DFT results

crystal, system, method, remark, result
the gas-phase dissociation AlMe(NMe2) → AlMe + NMe2, -, ωB97M-V//ωB97X-D3(BJ), not checked against measurements, bond dissociation energy at 0 K 2.21 eV
a-Al2O3/a-In3GaZn2O8 stack, Ga atom (bonded to 4 O at 1.81 to 1.90 Å; 4.3 Å into the amorphous In3GaZn2O8 from the interface) in a stack, HSE06, one small model of the interface, intrinsic-atomic-orbital (IAO) charge of Ga (ground state) 1.05 e
Sn_3 on clean tetragonal W2N(001) (β-Mo2N structure), no chemical reaction with the support, r2SCAN+rVV10, "this method missed its lab check; the program warned about an electronic state; the slab's magnetism may be an artefact; the surface is metastable, as it has a lower form", energy of the heaped or upright form less the flat-lying form 6.13 eV
θ-TaN, "vacancy-assisted diffusion of substitutional F on N sites, path: the lowest for long-range travel within one plane", PBEsol, a rival form or path lies close; a doubtful electronic state; not checked against measurements, migration barrier at a hydrostatic volume change of -1.5% 3.294 eV; migration barrier at a hydrostatic volume change of +1.5% 3.133 eV; migration barrier at -2% biaxial strain in the (001) plane 3.287 eV; migration barrier at +2% biaxial strain in the (001) plane 3.159 eV; migration barrier at -1% strain under uniaxial stress along [100] in the most favourable orientation 3.202 eV; migration barrier at +1% strain under uniaxial stress along [100] in the most favourable orientation 3.207 eV